Simulation summary

compound	case	method	remark	result
aqueous cleavage of the Si-Si bond of SiH-Si at a corner of a ten-atom cage cut from silicon and capped with H, as on a (111) face (a cluster model of silicon) by water (helped by H3PO4)	3 further explicit waters, etchant at 1 mol/L, associative path	r²SCAN-D4/SMD//B3LYP-D4	this method missed its lab check; the change with temperature is unreliable	log10 of the Eyring rate per bond in s⁻¹ (80 °C, 1 mol/L of etchant) -12.3; log10 of the Eyring rate per bond in s⁻¹ (160 °C, 1 mol/L of etchant) -9.4
Si(NH₂)₃-NH₂ + H₃O⁺ acid hydrolysis reaction in water (Si–N cleavage, silicon nitride cluster model)	no further explicit waters, etchant at 1 mol/L, associative path	r²SCAN-D4/SMD//B3LYP-D4	this method missed its lab check; the change with temperature is unreliable; with so few waters the barrier may be far off; ωB97M-V's Si-N barriers are far below those from measured etch rates	log10 of the Eyring rate per bond in s⁻¹ (80 °C, 1 mol/L of etchant) 4.6; log10 of the Eyring rate per bond in s⁻¹ (160 °C, 1 mol/L of etchant) 5.8
the aqueous cleavage of the Ga-O bond of Ga(OH)2(H2O)-OIn(OH)2(H2O) (a cluster model of an oxide of In, Ga, Zn or Sn, such as IGZO or ITO) by HF2⁻	3 further explicit waters, etchant at 1 mol/L, a path on which the metal first binds the new group	ωB97M-V/C-PCM//B3LYP-D4	this method missed its lab check; the change with temperature is unreliable; rough, as its top isn't a saddle; the metal has fewer neighbors than in many solids, so may react far more easily than its film; the metal may hold too few waters; ωB97M-V's barriers on metals are below measured ones; forms with a further bridge, which can be much lower, were left out	log10 of the Eyring rate per bond in s⁻¹ (80 °C, 1 mol/L of etchant) 8.1
Ge–H bond of Ge(SiH₃)₃–H, a SiGe cluster model, cleaved by water with NH₃ assisting, in water	3 further explicit waters, etchant at 1 mol/L, direct path with no adduct	r²SCAN-D4/SMD//B3LYP-D4	this method missed its lab check; the change with temperature is unreliable; ωB97M-V's barriers for Ge and SiGe are far above those from measured etch rates	log10 of the Eyring rate per bond in s⁻¹ (80 °C, 1 mol/L of etchant) -7.3
OH⁻-mediated Ga–Sb bond scission in the GaSb model cluster GaCl₂(H₂O)-SbH₂ in water	3 further explicit waters, etchant at 1 mol/L, hydrolysis	ωB97M-V/C-PCM//B3LYP-D4	this method missed its lab check; the change with temperature is unreliable; the metal has fewer neighbors than in many solids, so may react far more easily than its film; the metal may hold too few waters; ωB97M-V's barriers on metals are below measured ones	log10 of the Eyring rate per bond in s⁻¹ (80 °C, 1 mol/L of etchant) -0.3
B-O bond-breaking step in the etching of borosilicate glass by aqueous HF + H₃O⁺ (cluster model B(OH)F-OSi(OH)₃)	3 further explicit waters, etchant at 1 mol/L, its parts already together, associative path	ωB97M-V/C-PCM//B3LYP-D4	this method missed its lab check; rough, as its top isn't a saddle	log10 of the Eyring rate per bond in s⁻¹ (25 °C, 1 mol/L of preassociated etchant) 4.9
the aqueous cleavage of the In-As bond of InCl2(H2O)-AsH2 (a cluster model of InAs) by H3PO4	3 further explicit waters, etchant at 1 mol/L, a path on which the metal first binds the new group	ωB97M-V/SMD//B3LYP-D4	this method missed its lab check; the change with temperature is unreliable; the metal has fewer neighbors than in many solids, so may react far more easily than its film; the metal may hold too few waters; ωB97M-V's barriers on metals are below measured ones	log10 of the Eyring rate per bond in s⁻¹ (80 °C, 1 mol/L of etchant) 2.4; log10 of the Eyring rate per bond in s⁻¹ (160 °C, 1 mol/L of etchant) 2.4
Ge–O bond breaking by H₃PO₄(aq) in the oxide of SiGe modeled as a Ge(OH)₃-OSiH₃ cluster	no further explicit waters, etchant at 1 mol/L, associative path	ωB97M-V/C-PCM//B3LYP-D4	this method missed its lab check; the change with temperature is unreliable	log10 of the Eyring rate per bond in s⁻¹ (80 °C, 1 mol/L of etchant) 6.0; log10 of the Eyring rate per bond in s⁻¹ (160 °C, 1 mol/L of etchant) 5.6
Ge–Ge bond-breaking reaction of N(CH₃)₄⁺/OH⁻ with GeH(OH)₂-GeH₃, a cluster model for germanium, in water	3 further explicit waters, etchant at 1 mol/L, its parts already together, associative path	LC-ωPBE-D3(BJ)/SMD//B3LYP-D4	this method missed its lab check; the change with temperature is unreliable; ωB97M-V's barriers for Ge and SiGe are far above those from measured etch rates	log10 of the Eyring rate per bond in s⁻¹ (80 °C, 1 mol/L of preassociated etchant) 0.1
the aqueous cleavage of the Y-O bond of Y(OH)F(H2O)-OY(OH)2(H2O) (a cluster model of Y2O3) by F⁻	3 further explicit waters, etchant at 1 mol/L, a path on which the metal first binds the new group	ωB97M-V/C-PCM//B3LYP-D4	this method missed its lab check; the change with temperature is unreliable; rough, as its top isn't a saddle; the metal has fewer neighbors than in many solids, so may react far more easily than its film; the metal may hold too few waters; ωB97M-V's barriers on metals are below measured ones; forms with a further bridge, which can be much lower, were left out	log10 of the Eyring rate per bond in s⁻¹ (80 °C, 1 mol/L of etchant) 5.8
hydrolytic cleavage of the silicon–oxygen bond of the SiO₂ model compound Si(OH)₃-OSi(OH)₃ by H2O in an aqueous medium	6 further explicit waters, in pure water, associative path	PBE0-D3(BJ)/SMD//B3LYP-D4	this method missed its lab check; the change with temperature is unreliable	log10 of the Eyring rate per bond in s⁻¹ (80 °C, in pure water) 0.7; log10 of the Eyring rate per bond in s⁻¹ (160 °C, in pure water) 1.8
the aqueous cleavage of the Sc-O bond of Sc(OH)F(H2O)-OSc(OH)2(H2O) (a cluster model of Sc2O3) by acid hydrolysis with H3O⁺	3 further explicit waters, etchant at 1 mol/L, hydrolysis	ωB97M-V/C-PCM//B3LYP-D4	this method missed its lab check; the change with temperature is unreliable; the metal has fewer neighbors than in many solids, so may react far more easily than its film; the metal may hold too few waters; ωB97M-V's barriers on metals are below measured ones; forms with a further bridge, which can be much lower, were left out	log10 of the Eyring rate per bond in s⁻¹ (80 °C, 1 mol/L of etchant) 5.7; log10 of the Eyring rate per bond in s⁻¹ (160 °C, 1 mol/L of etchant) 7.0
the aqueous cleavage of the Si-O bond of Si(GeH3)3-OH (a cluster model of SiGe) by HF with H3O⁺	3 further explicit waters, etchant at 1 mol/L, its parts already together, associative path	ωB97M-V/C-PCM//B3LYP-D4	this method missed its lab check; the change with temperature is unreliable; rough, as its top isn't a saddle	log10 of the Eyring rate per bond in s⁻¹ (80 °C, 1 mol/L of preassociated etchant) 1.5
Ti-N bond breaking by aqueous HCl etchant on surface-oxidized Ti nitride (surface cluster model Ti(OH)₃-NHTi(OH)₃)	3 further explicit waters, etchant at 1 mol/L, its parts already together, a path on which the metal first binds the new group	r²SCAN-D4/SMD//B3LYP-D4	this method missed its lab check; the change with temperature is unreliable; rough, as its top isn't a saddle; the metal has fewer neighbors than in many solids, so may react far more easily than its film; the metal may hold too few waters; ωB97M-V's barriers on metals are below measured ones; forms with a further bridge, which can be much lower, were left out	log10 of the Eyring rate per bond in s⁻¹ (80 °C, 1 mol/L of preassociated etchant) 9.6
aqueous acid hydrolysis with H₃O⁺ of the Sn–O bond of SnF₃–OSi(OH)₃ (cluster model of Sn silicate)	3 further explicit waters, etchant at 1 mol/L, hydrolysis	r²SCAN-D4/SMD//B3LYP-D4	this method missed its lab check; the change with temperature is unreliable; the metal has fewer neighbors than in many solids, so may react far more easily than its film; the metal may hold too few waters; ωB97M-V's barriers on metals are below measured ones; forms with a further bridge, which can be much lower, were left out	log10 of the Eyring rate per bond in s⁻¹ (80 °C, 1 mol/L of etchant) 5.4; log10 of the Eyring rate per bond in s⁻¹ (160 °C, 1 mol/L of etchant) 6.9
reaction of the SiGe model cluster GeH(SiH₃)(OH)-SiH₃ with HF₂⁻ and NH₄⁺ in water that breaks the Ge–Si bond	3 further explicit waters, etchant at 1 mol/L, its parts already together, direct path with no adduct	PBE0-D3(BJ)/SMD//B3LYP-D4	this method missed its lab check; the change with temperature is unreliable; ωB97M-V's barriers for Ge and SiGe are far above those from measured etch rates	log10 of the Eyring rate per bond in s⁻¹ (80 °C, 1 mol/L of preassociated etchant) -9.5